First-principles data

compound; case; method; remark; I_IR per cell (E ⊥ surface) [km/mol]
amorphous InGaZnO4 surface with 6.9 OH groups per nm²; "band of the bend of OH bonded to two Zn (mixed with the twist of SiH2 bonded to two O; torsion of OH bonded to Si; the higher in wavenumber of 2 such; one mode per cell) at the reacting site after the step O-SiH2(NEt2)* + H2O → O-SiH2(OH)* + HNEt2 (earlier: SiH2(NEt2)2 binds at O-H and loses NEt2 as HNEt2), A_cell = 1.2 nm²"; GGA-PBEsol; "not checked against measurements; one small patch, and a learned potential made the glass; the product may have lower forms"; 12